Calculated properties

When KH3F4 in No. 167 is calculated with r2SCAN, the electron Fröhlich parameter α_e is 5.95 and the average LO phonon energy is 43 meV.